Simulation summary

Compound, Case, Functional, Remark, Result
"V_O defect in a stack of a-Ta₂O₅ sandwiched between TiN(001) electrodes, with added O at an areal density of 5.2 nm⁻²", "distance to the outermost electrode plane 6.8 Å, interface 2, in am-Ta₂O₅, coordination 2 Ta, sheet density 8.6×10¹³ cm⁻²", LAK, one site in one model, q at E_F of the electrode 2 e; number of electrons transferred from the defect to the electrode (Bader) 0.61
substitutional H_O in the TiN(001)-electrode/a-HfO₂/TiN(001)-electrode stack, "distance to the outermost electrode plane 8.3 Å, interface 1, in am-HfO₂, coordination 3 Hf, sheet density 8.6×10¹³ cm⁻²", hybrid DFT (HSE06), one site in one model, "q at E_F of the electrode 1 e; number of electrons transferred from the defect to the electrode (Bader) 0.44; shortest bond distance from the H atom, to a neighboring Hf 2.000 angstrom; Bader charge of the H atom -0.58 e"